{"formula": "Sr7Sc2Ti4V2Sb2O17", "sg": "I4/mmm", "case": "double counting: following, bands: pbesol, kelvin: 600", "xc": "PBEsol+DMFT at 600 K, paramagnetic", "DMFT bandgap Eg in the PM phase [eV]": 0.0, "DMFT mass enhancement": 2.42, "γ per formula unit (DMFT) [mJ/(mol K²)]": 61.5, "long-lived local magnetic moment (DMFT) [μ_B]": 1.34, "instantaneous on-site magnetic moment m_inst (DMFT) [μ_B]": 2.3}
{"formula": "Co2Pd5GaS2", "sg": "I4/mmm", "case": "double counting: fixed, bands: pbesol, kelvin: 600", "xc": "PBEsol+DMFT at 600 K with a fixed double counting, paramagnetic", "DMFT bandgap Eg in the PM phase [eV]": 0.0, "DMFT mass enhancement": 1.60, "γ per formula unit (DMFT) [mJ/(mol K²)]": 38.1, "largest persistent on-site moment along one axis in the paramagnetic DMFT solution [μ_B]": 0.54, "highest DMFT-calculated instantaneous local moment along the quantization axis [μ_B]": 1.54}
{"formula": "Ti3TaC4", "sg": "Pm-3m", "xc": "PBEsol+DMFT at 600 K with a fixed double counting, paramagnetic", "DMFT bandgap Eg in the PM phase [eV]": 0.0, "DMFT mass enhancement": 1.06, "γ per formula unit (DMFT) [mJ/(mol K²)]": 4.7, "highest DMFT-calculated instantaneous local moment along the quantization axis [μ_B]": 1.50, "largest persistent on-site moment along one axis in the paramagnetic DMFT solution [μ_B]": 0.03}
{"formula": "TiNb3Te6", "sg": "P6322", "case": "double counting: fixed, bands: r2scan, kelvin: 600", "xc": "r2SCAN+DMFT at 600 K with a fixed double counting, paramagnetic", "DMFT bandgap Eg in the PM phase [eV]": 0.0, "largest persistent on-site moment along one axis in the paramagnetic DMFT solution [μ_B]": 1.06}